Calculated properties

When the reaction Ru(tmm)(CO)3 → Ru(tmm)(CO)2* + CO (Ru(tmm)(CO)3 = tricarbonyl(trimethylenemethane)ruthenium) on H/O/TiN(111) with a full O layer on the next-layer N sites and an H:O ratio of 1:3, H sitting on O (in-plane cell area 0.93 nm², pressure of the gas 10 Pa) is calculated with transition-state theory on r2SCAN+rVV10 (remark: this method missed its lab check on sticking probabilities; a structure isn't fully relaxed; an approximate top, which may be no true saddle; with estimated vibrations), the Arrhenius activation energy of the reaction from the adsorbed state (250 °C) is 1.78 eV, the log10 of the prefactor of the reaction from the adsorbed state in s⁻¹ (250 °C) is 12.9, the log10 of the rate constant of the reaction from the adsorbed state in s⁻¹ (250 °C) is -4.2, the log10 of the reverse rate constant in s⁻¹ (250 °C) is 4.7 and the log10 of the reaction probability per collision (250 °C) is -15.4. When the reaction Ru(tmm)(CO)3 → C7H5O3Ru* + H* (by C-H scission; Ru(tmm)(CO)3 = tricarbonyl(trimethylenemethane)ruthenium) at a full inhibitor layer of HCOOH (bound by HCOOH → CHO2* + ½ H2; 7.6 per nm²), less one molecule per cell, on clean Ru(0001) (in-plane cell area 1.57 nm², pressure of the gas 10 Pa) is calculated with transition-state theory on optB88-vdW//r2SCAN+rVV10 (remark: not checked against measurements; an unconfirmed saddle; the inhibitors move aside, over an unknown barrier; with estimated vibrations), the Arrhenius activation energy of the reaction from the adsorbed state (250 °C) is 1.89 eV, the log10 of the rate constant of the reaction from the adsorbed state in s⁻¹ (250 °C) is -5.2, the log10 of the reverse rate constant in s⁻¹ (250 °C) is 11.2 and the log10 of the reaction probability per collision (250 °C) is -15.6. When the reaction [C5H8N2]H* + RuO4 → [C5H8N2]ORuO2(OH)* at a full inhibitor layer of 1,3-dimethylimidazol-2-ylidene (bound by IMe + H* → C5H9N2*; 0.7 per nm²) on a-SiO2 with a surface OH coverage of 4.1 per nm² (in-plane cell area 1.45 nm², pressure of the gas 10 Pa) is calculated with transition-state theory on HSE06-D3(BJ)//r2SCAN+rVV10 (remark: not checked against measurements; one patch of a glass that a learned potential made; the slab has a lower form; with estimated vibrations), the Arrhenius activation energy of the reaction from the adsorbed state (250 °C) is 0.97 eV, the log10 of the rate constant of the reaction from the adsorbed state in s⁻¹ (250 °C) is 2.3, the log10 of the reverse rate constant in s⁻¹ (250 °C) is -15.9 and the log10 of the reaction probability per collision (250 °C) is -8.3. We ran transition-state theory on rev-vdW-DF2//r2SCAN+rVV10 on the reaction N-H* + MoO2Br2 → N-MoO2Br* + HBr at a full inhibitor layer of acetylacetone (enol) (bound by Hacac + NH2* → C5H7O2* + NH3; 3.4 per nm²) on a-Si3N4 slab terminated by NH2 (4.3 nm⁻²) and NH (4.3 nm⁻²) (in-plane cell area 1.16 nm², pressure of the gas 10 Pa) (remark: not checked against measurements; a higher saddle may lie on the way; an unconfirmed saddle; its edge-sharing tetrahedra may be unusually reactive; one patch of a glass that a learned potential made; the slab has a lower form; with estimated vibrations) and found that its Arrhenius activation energy of the reaction from the adsorbed state (400 °C) is 2.45 eV, its log10 of the rate constant of the reaction from the adsorbed state in s⁻¹ (400 °C) is -5.1 and its log10 of the reaction probability per collision (400 °C) is -16.5. When the reaction O-H* + Ru(EtCp)(dmpd) → O-Ru(EtCp)* + Hdmpd (Ru(EtCp)(dmpd) = (2,4-dimethylpentadienyl)(ethylcyclopentadienyl)ruthenium) on a-Al2O3 with a surface OH coverage of 7.2 per nm² (in-plane cell area 1.11 nm², pressure of the gas 10 Pa) is calculated with transition-state theory on rev-vdW-DF2//r2SCAN+rVV10 (remark: this method missed its lab check on sticking probabilities; crowded by its periodic images; one patch of a glass that a learned potential made; the slab has a lower form), the Arrhenius activation energy of the reaction from the adsorbed state (250 °C) is 1.25 eV, the log10 of the rate constant of the reaction from the adsorbed state in s⁻¹ (250 °C) is -0.3, the log10 of the reverse rate constant in s⁻¹ (250 °C) is 9.2 and the log10 of the reaction probability per collision (250 °C) is -9.2. When the reaction O-H* + SiMe3(NMe2) → O-SiMe3* + HNMe2 (SiMe3(NMe2) = (dimethylamino)trimethylsilane) on a-Ta2O5 with a surface OH coverage of 4.7 per nm² (in-plane cell area 1.27 nm², pressure of the gas 10 Pa) is calculated with transition-state theory on r2SCAN+rVV10 (remark: this method missed its lab check on sticking probabilities; a lower path may exist; one patch of a glass that a learned potential made; the slab has a lower form; with estimated vibrations), the Arrhenius activation energy of the reaction from the adsorbed state (250 °C) is 0.61 eV, the log10 of the prefactor of the reaction from the adsorbed state in s⁻¹ (250 °C) is 14.7, the log10 of the rate constant of the reaction from the adsorbed state in s⁻¹ (250 °C) is 8.8, the log10 of the reverse rate constant in s⁻¹ (250 °C) is 4.6 and the log10 of the reaction probability per collision (250 °C) is -0.2. We ran transition-state theory on optB88-vdW//r2SCAN+rVV10 on the reaction HfCp(NMe2)3 → C11H22HfN3* + H* (by C-H scission; HfCp(NMe2)3 = (cyclopentadienyl)tris(dimethylamido)hafnium) at a full inhibitor layer of pyrrole (bound by pyrrole → C4H4N* + ½ H2; 4.0 per nm²), less one molecule per cell, on clean Cu(111) (in-plane cell area 1.48 nm², pressure of the gas 10 Pa) (remark: not checked against measurements; with estimated vibrations) and found that its Arrhenius activation energy of the reaction from the adsorbed state (250 °C) is 0.53 eV, its log10 of the rate constant of the reaction from the adsorbed state in s⁻¹ (250 °C) is 7.6 and its log10 of the reaction probability per collision (250 °C) is -0.3. We ran transition-state theory on optB88-vdW//r2SCAN+rVV10 on the reaction O-H* + Hf(NEtMe)4 → O-Hf(NEtMe)3* + HNEtMe (Hf(NEtMe)4 = tetrakis(ethylmethylamido)hafnium) at a full inhibitor layer of aniline (bound by aniline + OH* → C6H6N* + H2O; 4.2 per nm²) on a-HfO2 with a surface OH coverage of 6.7 per nm² (in-plane cell area 1.19 nm², pressure of the gas 10 Pa) (remark: not checked against measurements; a surface atom is drawn up, over an unknown barrier; an unconfirmed saddle; crowded by its periodic images; one patch of a glass that a learned potential made; with estimated vibrations) and found that its Arrhenius activation energy of the reaction from the adsorbed state (250 °C) is 2.03 eV and its log10 of the rate constant of the reaction from the adsorbed state in s⁻¹ (250 °C) is -10.2. When the reaction MoCl5 → MoCl4* + Cl* at a full inhibitor layer of trimethylamine (bound by NMe3 → C3H8N* + ½ H2; 3.4 per nm²) on bare W(110) (1.48 nm² cell, gas at 10 Pa) is calculated with transition-state theory on r2SCAN+rVV10 (remark: not checked against measurements; with estimated vibrations), the Arrhenius activation energy of the reaction from the adsorbed state (400 °C) is 0.33 eV, the log10 of the prefactor of the reaction from the adsorbed state in s⁻¹ (400 °C) is 13.2, the log10 of the rate constant of the reaction from the adsorbed state in s⁻¹ (400 °C) is 10.7, the log10 of the reverse rate constant in s⁻¹ (400 °C) is 11.7 and the log10 of the forward rate per site in s⁻¹, ignoring the reverse reaction (400 °C) is 4.1.